Calculated properties

crystal  symmetry  functional  G [GPa]  Young's modulus [GPa]
Al2Fe3Ge4  Cmcm  PBEsol  81  209
TaNbO4  C2/m  r²SCAN  112  286
Ga4As3N  P-43m  r²SCAN  52  130
Ba2O5S  C2/m  r²SCAN  14  37
PtSi3P2  P1  r²SCAN  91  223
CdLi2GeO4  Pmn2_1  r²SCAN  37  97
Mn2ZnO4  I4_1/amd  r2SCAN+U  64  169
Co3Sn7  Im-3m  r²SCAN  47  124
Ga2Nb3C  P4_132  r²SCAN  114  287
Ca7Ge3N2  I4/mmm  r²SCAN  23  60
RuLi2O3  P2_1/m  r²SCAN  84  208
Ni4Ti4Ge7  I4/mmm  r²SCAN  86  219
β-V2O5  P21/m  r2SCAN+rVV10  48  115
rocksalt SrTe  Fm-3m  r²SCAN  22  56
Zr5YN6  C2/m  r²SCAN  155  385
ordered Sn0.5Si0.5O2  I-4  r²SCAN  13  33